First-principles data

Calculations on an O atom (bonded to 2 In and 1 Zn; 2.79 Å from the defect) at interstitial H (charge -1; as H on metal; nearest metals Ga at 1.7 Å, Zn at 1.8 Å, Zn at 2.1 Å, Zn at 3.3 Å and Ga at 3.7 Å) in underdense amorphous InGaZnO4 of density 5.53 g/cm³ with HSE06 on r2SCAN geometries (remark: such values missed their lab check; a learned potential made the glass; usually not the lowest form at this charge; includes a lasting rearrangement of the glass) yield a ¹⁷O QCC (C_Q) of 5.11 MHz.